At the PBEsol+D3 level, the (110) surface of Ga2GeS [I-42d] (11.9 Å film) shows a calculated smallest direct gap of 0.962 eV.

According to PET-OMAD-S (machine-learned potential), Pb substituting for Si in YRe4Si2 [P42/mnm] (1 in 8) has a substitution energy of 4.02 eV.

According to DFT-PBEsol, the (001) surface of SrZn [Pnma] (12.4 Å film) has a surface energy of 0.58 J/m².

At the DFT-HSE06 level, Cl substituting for O (site 1 of 3) in a sheet of SnI2O6F2 (1 in 18) (remark: doubtful: a label or description may not fit the structure that was computed) shows a mean distance from the doped site to its 2 nearest neighbours of 2.669 Å.

At the MACE-MPA-0 (machine-learned potential) level, a neutral Ga-on-Al antisite in orthorhombic MgZnGa2Al2O8 [No. 44] (28-atom supercell, referenced to the pure elements) shows a formation energy of 2.94 eV.

According to DFT-r2SCAN, C15 ZrCo2 [No. 227] has a density of states within about 0.4 eV of the Fermi level of 1.196 states/eV per atom.

At the WC level, a (010)-oriented orthorhombic Cd2ZnSeTe2 surface [No. 36] (3.8 Å slab) shows an electron affinity of 3.48 eV.

According to DFT-PBEsol, tetragonal Sr2TeH2 [No. 139] has an elastic Debye temperature of 268.6 K.

At the DFT-PBEsol level, a (11-20)-oriented rhombohedral Y2SiSe surface [No. 166] (8.1 Å slab) shows a surface energy of 1.34 J/m².

At the DFT-r2SCAN level, a (100)-oriented tetragonal LuFe2Si2 surface [No. 139] (7.7 Å slab) (remark: doubtful) shows a surface energy of 2.04 J/m².

At the BEEF-vdW level, the (100) surface of LaPtGa2Al [Imm2] (12.8 Å film) shows a density of states within about 0.2 eV of the Fermi level of 0.605 states/eV per atom.

According to r2SCAN+D3(BJ)-ATM, rhombohedral SrCaTi2F12 [No. 166] has a mean electronic relative permittivity of 2.555, a long-wavelength refractive index (mean over directions) of 1.599 and a birefringence (extraordinary less ordinary index) of 0.036.